Calculated properties

Crystal  Symmetry  Case  Functional  Result
MoTe4Br  -  nanosheet  LDA  conduction band minimum below the vacuum level 4.3 eV
Sc2InN3  Immm  -  r2SCAN  G_Hill 132.9 GPa; E_VRH 327.2 GPa; isotropic Poisson ratio (VRH) 0.231; aggregate compressional wave velocity VP 8.103 km s⁻¹; transverse acoustic velocity vT in polycrystalline form 4.793 km s⁻¹; Debye characteristic temperature from elastic data 694.2 K